cubic PtPbSe(211) in P2_13 was studied in DFT-r2SCAN, where its surface energy equals 0.74 J/m².
Within DFT-r2SCAN, tetragonal ordered Mg0.5Cd0.5SnAs2(121) in I-4 is found to have a surface energy of 0.65 J/m².
melilite-type Be2Y2SiO7(301) was studied in DFT-r2SCAN, where its surface energy equals 1.58 J/m².
Within DFT-r2SCAN, tetragonal Mo4W3Nb2(105) in I4/mmm is found to have a surface energy of 3.43 J/m².
Within DFT-r2SCAN, monoclinic Al2Mn2Ge(11-2) in C2/m is found to have a surface energy of 1.37 J/m².
Within DFT-r2SCAN, monoclinic Zn16GeSi16Sb31(201) in C2 is found to have a surface energy of 0.70 J/m².
Within r2SCAN+rVV10, stannite InZn2CuS4(110) is found to have a surface energy of 0.69 J/m².
orthorhombic Al3Gd2(120) in Fdd2 was studied in DFT-r2SCAN, where its surface energy equals 1.22 J/m².
monoclinic ZnCu2GeTe3S(111) in Cm was studied in r2SCAN+rVV10, where its surface energy equals 0.57 J/m².
Within r2SCAN+rVV10, tetragonal Pd3Mg5(321) in I4/mcm is found to have a surface energy of 1.19 J/m².
The (102) surface of AgHg2BSe4 in I-4 was studied in r2SCAN+rVV10 (remark: perhaps lowered by a distortion), where its surface energy equals 0.38 J/m².
Within DFT-r2SCAN, orthorhombic Sn4CuCa23O32(011) in Amm2 is found to have a surface energy of 0.76 J/m².
Within r2SCAN+rVV10, monoclinic AsSe2(20-3) in C2 is found to have a surface energy of 0.49 J/m².
Within DFT-PBEsol, the (110) surface of Ti2ZnAl in P4/mmm is found to have a surface energy of 1.90 J/m².
Within DFT-r2SCAN, the (10-2) surface of LiSm2IrO6 in P21/c is found to have a surface energy of 1.14 J/m².
The (110) surface of VMn in Pm-3m was studied in DFT-r2SCAN, where its surface energy equals 2.24 J/m².
Within DFT-r2SCAN, monoclinic Ti7Mg16GeO32(100) in C2 (remark: perhaps lowered by a distortion) is found to have a surface energy of 2.06 J/m².
tetragonal InPd7(116) in I4/mmm was studied in DFT-r2SCAN, where its surface energy equals 1.55 J/m².
Within DFT-r2SCAN, monoclinic TaPrO4(001) in P2_1/c is found to have a surface energy of 1.10 J/m².
Within DFT-r2SCAN, orthorhombic Pt3Ti2(101) in Cmcm is found to have a surface energy of 1.92 J/m².
Within DFT-r2SCAN, hexagonal Co3Mg2Si(11-22) in P6_3/mmc is found to have a surface energy of 1.84 J/m².
Within DFT-r2SCAN, triclinic Bi16TiO40S7(01-1) in P1 is found to have a surface energy of 0.49 J/m².
hexagonal Sn3Cu10(11-20) in P6_3/m was studied in DFT-r2SCAN, where its surface energy equals 1.12 J/m².
Within DFT-PBEsol, hexagonal Pd2Si(30-32) is found to have a surface energy of 1.71 J/m².